rSCAN run on InGa3As4 in Cm, +1.6% biaxial strain in the (100) plane finished: volume = 24.8 Å³ per atom
revPBE run on Br1 F1 Sr1 in P6₃/mmc, hexagonal (remark: without LO-TO splitting) finished: highest zone-center phonon = 260 cm⁻¹
LDA run on Nd1 O1 Sb1 Zn1 in P4/nmm, tetragonal, under biaxial strain of -1.5% in the (001) plane finished: magnetic moment = 0.78 μB per atom
LDA run on Li1 S6 Ti3 in P-3m1, trigonal, fixed LiMo₃S₆ cell finished: density of states within about 0.2 eV of the Fermi level = 0.325 states/eV per atom
PET-OMAD-S (machine-learned potential) run on Nb1 Ta3 in P2/m, monoclinic finished: shear modulus (Hill average) = 23.62 GPa, Young's modulus (Hill average) = 67.71 GPa, Poisson's ratio (Hill average) = 0.433, longitudinal speed of sound in a polycrystal = 3.657 km/s, transverse speed of sound in a polycrystal = 1.257 km/s, elastic Debye temperature = 163.4 K; vs expt.: Nb0.25Ta0.75 (alloy, Im-3m): Debye temperature 260 K
PBEsol run on Mo1 N2 W1 in P3m1, trigonal finished: density of states within about 0.2 eV of the Fermi level = 0.355 states/eV per atom
PET-OMat-S+D3(BJ) (machine-learned potential) run on cubic PbTiO3 in Pm-3m finished: lowest optical phonon at the zone centre (negative if imaginary) = -167.8 cm⁻¹
r²SCAN run on Bi1 Nb1 O6 Sr2 in Pmm2, orthorhombic finished: electron effective mass = 1.85 electron masses
PBE run on Al1 As4 Ga1 In2 in Cm, monoclinic (remark: doubtful: the gap is so narrow that the bands may be crossed or inverted) finished: theoretical band gap = 0.04 eV
PBE+U run on As1 Cr1 Mn2 O7 in Cm, monoclinic finished: magnetic moment = 1.00 μB per atom
revPBE run on Al1 B4 V1 in Pmmm, orthorhombic finished: volume = 8.1 Å³ per atom
PBEsol run on As1 Cr1 Se4, 2D sheet, in-plane ε_xx = ε_yy = -1.5% finished: mean distance to the nearest neighbour = 2.458 Å, height between the outermost atoms = 3.002 Å, shortest distance from Cr to its first shell of neighbours = 2.436 Å, longest distance from Cr to its first shell of neighbours = 2.450 Å